Within LDA, AlK2H5 in P4/mmm is found to have a volume of 14 Å³/atom.
HgSn2MgSe4 in P2/m was studied in PBEsol, where its formation energy equals -0.5 eV/atom.